Simulation summary

PET-MAD-S 1.6 (machine-learned potential) run on hexagonal Ta₂NbN₃ [P6₃/mmc] finished: mean atomic volume = 10.8 Å³ per atom